Simulation summary

At the optB88-vdW//rev-vdW-DF2 level, N2(ads) on Ru(0001) precovered with cyclopentadienyl (Cp) groups at 1.9 per nm² (cell cross-section 1.59 nm^2) (remark: the same calculation in rev-vdW-DF2 missed its lab check on clean surfaces; the clean surface's cell may differ in width) shows an E_ads − E_ads(clean surface), positive if weaker of -0.12 eV.